| Crystal | Method | Remark | Thermochemical threshold energy at 0 K [eV] |
|---|---|---|---|
| gas-phase ion-pair formation e⁻ + MoOCl(OEt) → MoCl(OEt)⁺ + O⁻ + e⁻ | r2SCAN-D4//ωB97X-D3(BJ) | not checked against measurements | 12.54 |
| gas-phase dissociative ionization e⁻ + LaMe3 → LaMe2⁺ + CH3 + 2 e⁻ | r2SCAN-D4//ωB97X-D3(BJ) | not checked against measurements | 7.70 |